First-principles data

r2SCAN+rVV10 run on Ga2AgAsSe2 [I-4m2, no. 119] finished: slope of Eg versus pressure = 53.0 meV/GPa, calculated volumetric deformation potential of the energy gap = -3.43 eV, calculated slope of the minimum direct gap vs. ln(V/V0) = -3.43 eV, bulk modulus = 64.6 GPa
r2SCAN+U run on RbCuCrF6 [C2] finished: slope of Eg versus pressure = -7.3 meV/GPa, calculated volumetric deformation potential of the energy gap = 0.33 eV, calculated slope of the minimum direct gap vs. ln(V/V0) = 0.33 eV, relative change in magnetic moment per unit volumetric strain, (dM/M)/(dV/V) = 0.02, bulk modulus = 44.8 GPa
r2SCAN+rVV10 run on V2BaK4S8 [Ibam, no. 72] finished: slope of Eg versus pressure = -61.4 meV/GPa, calculated volumetric deformation potential of the energy gap = 1.55 eV, calculated slope of the minimum direct gap vs. ln(V/V0) = 1.49 eV, bulk modulus = 25.3 GPa
r2SCAN meta-GGA run on ruthenium diselenide (RuSe2) [Pnnm, no. 58] finished: slope of Eg versus pressure = 4.3 meV/GPa, calculated volumetric deformation potential of the energy gap = -0.60 eV, calculated slope of the minimum direct gap vs. ln(V/V0) = -1.24 eV, bulk modulus = 141 GPa
r2SCAN meta-GGA run on TiSc4O4Se4 [C2/m, no. 12] finished: slope of Eg versus pressure = -9.7 meV/GPa, calculated volumetric deformation potential of the energy gap = 0.85 eV, calculated slope of the minimum direct gap vs. ln(V/V0) = 2.62 eV, bulk modulus = 87.3 GPa
r2SCAN+rVV10 run on C9H10N2O5 [P-1, no. 2] finished: slope of Eg versus pressure = -131 meV/GPa, calculated volumetric deformation potential of the energy gap = 1.80 eV, calculated slope of the minimum direct gap vs. ln(V/V0) = 1.82 eV, bulk modulus = 13.8 GPa
r2SCAN meta-GGA run on Cr2BaTl2O8 [R-3m, no. 166] finished: slope of Eg versus pressure = -138 meV/GPa, calculated volumetric deformation potential of the energy gap = 5.96 eV, calculated slope of the minimum direct gap vs. ln(V/V0) = 5.71 eV, bulk modulus = 43.1 GPa
r2SCAN+rVV10 run on ordered Hf0.75Ti0.25Se2 [R-3m, no. 166] finished: slope of Eg versus pressure = -96.2 meV/GPa, calculated volumetric deformation potential of the energy gap = 2.64 eV, calculated slope of the minimum direct gap vs. ln(V/V0) = 2.64 eV, bulk modulus = 27.4 GPa
r2SCAN meta-GGA run on K2B4O5(OH)4·H2O [P-1, no. 2] finished: slope of Eg versus pressure = 120 meV/GPa, calculated volumetric deformation potential of the energy gap = -4.00 eV, calculated slope of the minimum direct gap vs. ln(V/V0) = -4.19 eV, bulk modulus = 33.3 GPa
r2SCAN+rVV10 run on C10H8Cl2MnN2 [Pban] finished: slope of Eg versus pressure = -111 meV/GPa, calculated volumetric deformation potential of the energy gap = 2.39 eV, calculated slope of the minimum direct gap vs. ln(V/V0) = 2.35 eV, relative change in magnetic moment per unit volumetric strain, (dM/M)/(dV/V) = 0.04, bulk modulus = 21.5 GPa
r2SCAN+rVV10 run on ordered Mg0.5Cd0.5Se [I-42d, no. 122] finished: slope of Eg versus pressure = 65.4 meV/GPa, calculated volumetric deformation potential of the energy gap = -3.42 eV, calculated slope of the minimum direct gap vs. ln(V/V0) = -3.42 eV, bulk modulus = 52.2 GPa
r2SCAN meta-GGA run on HgBeSe2 [I-42d] finished: slope of Eg versus pressure = 46.0 meV/GPa, calculated volumetric deformation potential of the energy gap = -2.91 eV, calculated slope of the minimum direct gap vs. ln(V/V0) = -2.91 eV, bulk modulus = 63.2 GPa